{"formula": "NbW3S7Se", "sg": "P3m1, no. 156", "case": "Br substituting for Se (Br_Se), 1 of 4 replaced", "xc": "rev-vdW-DF2", "density of states N(E) averaged over approximately E_F ± 0.4 eV [states/eV per atom]": 0.170}